First-principles data

At the DFT (r2SCAN) level, rhombohedral CuNi₂Au₃Ag₃In₆ (R3) shows a density of 10.27 g/cm3, an average nearest-neighbour interatomic distance of 2.685 angstrom, an a-axis lattice constant of 7.766 angstrom, a unit cell dimension c of 16.58 angstrom, a mean bond length at the Ni site for 11-fold coordination of 2.817 angstrom and a mean bond length at the Cu site for 11-fold coordination of 2.838 angstrom.
According to DFT (r2SCAN), monoclinic MoWPt₄Ni₃ (Cm) has a density of 16.68 g/cm3, an average nearest-neighbour interatomic distance of 2.597 angstrom, an a-axis lattice constant of 8.611 angstrom, a b lattice parameter of 3.786 angstrom, a unit cell dimension c of 7.990 angstrom and a conventional-cell β of 109.1 degrees.